Simulation summary

| Formula | Symmetry | System | Method | Remark | Result |
|---|---|---|---|---|---|
| ordered Zr0.25Ti0.75Si | Cm | - | WC | - | mean density of states in a window of roughly ±0.2 eV centred on EF 0.382 states/eV per atom |
| ZnCuCa4 | P4/mmm | - | MS2 | - | mean density of states in a window of roughly ±0.2 eV centred on EF 0.927 states/eV per atom |
| Ba2IrCu | R3m | - | HSE06 hybrid DFT | - | mean density of states in a window of roughly ±0.2 eV centred on EF 0.360 states/eV per atom |
| ordered W0.5Mo0.5C | Pmm2 | - | r2SCAN+SOC | - | mean density of states in a window of roughly ±0.2 eV centred on EF 0.172 states/eV per atom; mean magnitude of the group velocity on the Fermi surface 4.860 10⁵ m/s |
| FeVNb | Imma | - | HSEsol | - | mean density of states in a window of roughly ±0.2 eV centred on EF 0.490 states/eV per atom |
| InRh3 | Pm-3m | - | HSE06 hybrid DFT | - | mean density of states in a window of roughly ±0.2 eV centred on EF 0.634 states/eV per atom; mean magnitude of the group velocity on the Fermi surface 4.714 10⁵ m/s |
| ZnPd2Sc2 | Immm | - | HISS | - | mean density of states in a window of roughly ±0.2 eV centred on EF 0.482 states/eV per atom |
| SrInF6 | Fm-3m | on the lattice of CaInF6 | DFT-LDA | - | mean density of states in a window of roughly ±0.2 eV centred on EF 1.489 states/eV per atom |
| In3SbTe2 | Immm | - | vdW-DF2 | - | mean density of states in a window of roughly ±0.2 eV centred on EF 0.411 states/eV per atom |
| PbSbTe3 | P2_1/m | - | SCAN | - | mean density of states in a window of roughly ±0.2 eV centred on EF 0.537 states/eV per atom |
| AuCoSr2P | P4/mmm | - | r2SCAN-L | - | mean density of states in a window of roughly ±0.2 eV centred on EF 0.526 states/eV per atom |
| RhTi2N | R-3m | - | WC | - | mean density of states in a window of roughly ±0.2 eV centred on EF 0.817 states/eV per atom; mean magnitude of the group velocity on the Fermi surface 2.946 10⁵ m/s |
| NiYP2 | I-4m2 | - | GGA-PBEsol | - | mean density of states in a window of roughly ±0.2 eV centred on EF 0.315 states/eV per atom; mean magnitude of the group velocity on the Fermi surface 6.039 10⁵ m/s; Voigt–Reuss–Hill shear modulus 85.80 GPa; modulus of elasticity (Hill average) 212.1 GPa; elastic stiffness constant C11 226.4 GPa; elastic stiffness constant C12 91.04 GPa |
| Al2CuNi | P-6m2 | - | HSE06 hybrid DFT | - | mean density of states in a window of roughly ±0.2 eV centred on EF 0.258 states/eV per atom; mean magnitude of the group velocity on the Fermi surface 9.015 10⁵ m/s; Voigt–Reuss–Hill shear modulus 65.65 GPa; modulus of elasticity (Hill average) 168.1 GPa; elastic stiffness constant C11 187.6 GPa; elastic stiffness constant C12 87.24 GPa |
| Ga2Pt4HfY | P-6m2 | - | HSE06 hybrid DFT | - | mean density of states in a window of roughly ±0.2 eV centred on EF 0.402 states/eV per atom |
| MoYC2 | P6_3/mmc | lattice fixed to that of ScMoC2 | HSE06 hybrid DFT | - | mean density of states in a window of roughly ±0.2 eV centred on EF 0.321 states/eV per atom |
| InZnHfSc | P4mm | - | MS0 | - | mean density of states in a window of roughly ±0.2 eV centred on EF 0.682 states/eV per atom; mean magnitude of the group velocity on the Fermi surface 2.623 10⁵ m/s |
| Zr3SeTe5 | P3m1 | -0.8% biaxial strain in the (0001) plane | r2SCAN+rVV10 | - | mean density of states in a window of roughly ±0.2 eV centred on EF 0.223 states/eV per atom |
| Ni3Hf | Pm-3m | - | DFT-LDA | doubtful: the average over energy may be far from the value at the Fermi level itself, and can even change the other way | mean density of states in a window of roughly ±0.2 eV centred on EF 0.701 states/eV per atom |
| FeInCu2Se4 | I-42m | - | DFT-LDA | - | mean density of states in a window of roughly ±0.2 eV centred on EF 0.611 states/eV per atom; spin polarization P close to the Fermi level -24.39 %; highest spin moment of any atom 3.097 μ_B |
| SrAuCuSi2 | I-4m2 | +1.6% uniaxial strain along [001] | DFT-LDA | - | mean density of states in a window of roughly ±0.2 eV centred on EF 0.313 states/eV per atom |
| zinc-blende cobalt mononitride | - | at a pressure of 9 GPa | r2SCAN meta-GGA | - | mean density of states in a window of roughly ±0.2 eV centred on EF 0.693 states/eV per atom; mean magnitude of the group velocity on the Fermi surface 5.095 10⁵ m/s |
| LiSi2Sb3 | Imm2 | - | r2SCAN+SOC | - | mean density of states in a window of roughly ±0.2 eV centred on EF 0.090 states/eV per atom |
| Sr2GaAl | R3m | - | rVV10 | - | mean density of states in a window of roughly ±0.2 eV centred on EF 0.572 states/eV per atom |